First-principles data

Compound  Symmetry  System  Functional  Computed energy gap [eV]
rhombohedral Cs₂GeCl₃I₃  R3m, rhombohedral  in the unit cell of Cs₂SnCl₃I₃  PBEsol0  1.96
monoclinic Ga₄PAs₂Sb  Pm, monoclinic  -  DFT-r2SCAN  0.36